* the reaction Al(CH3)3F* + MoF5* → Al(CH3)2F* + Mo(CH3)F5* on Mo(111): RPBE//rev-vdW-DF2 (remark: this method puts whole depositions too far uphill) reaction energy E_rxn, non-interacting separate adsorbates -0.34 eV
* hydroxylated (111) surface of bixbyite-type In2O3 with a bridging OH coverage of 3.4 nm⁻², surface O atom (bonded to In, and to W of the adsorbate; 0.6 Å above the adsorbate-free surface's top heavy atom) beside the adsorbed product of the step O-H* + WF6 → O-WF5* + HF, θ = 0.56 nm⁻²: r2SCAN+rVV10 (remark: the product may have lower forms) bond length d(O-In) 2.25 Å, surface–adsorbate O–W bond length 1.75 Å
* clean InP(110), Cl atom (in Cl3Si; bonded to Si; Cl-Si 2.06 Å; one of 2 alike) of the adsorbed product of the step Si2Cl6 → SiCl3* + SiCl3* (SiCl3 = trichlorosilyl), θ = 0.68 nm⁻²: r2SCAN+rVV10 (remark: the product may have lower forms) height relative to the topmost heavy atom of the surface before adsorption 3.5 Å
* an N vacancy with added H near the interface of SiO2 on the polar faces of GaN, 5.9 Å into the GaN from interface 2, the N face, (000-1), of GaN against SiO2: TASK (remark: one site in one model; one charge is only metastable; the passivant doesn't stay bonded at the defect; an unsure charge correction; its depth differs with its charge; the same calculation in HSE06 missed its lab check) +4/+2 trap level above the GaN valence band edge -0.26 eV, +3/+2 trap level above the GaN valence band edge -0.81 eV